[rev-vdW-DF2] PbI2 (Cmce), sheet, 3 layers: average distance from each atom to its closest neighbor = 3.245 angstrom, thickness between the outermost atoms = 18.30 angstrom, average spacing between adjacent layers = 7.245 angstrom
[DFT-PBEsol] CoTi, (110) film, about 8 Å thick, with Mn for the outermost Ti: average distance from each atom to its closest neighbor = 2.410 angstrom, thickness between the outermost atoms = 6.104 angstrom, distance from a substituent to the closest unsubstituted atom of the slab = 2.517 angstrom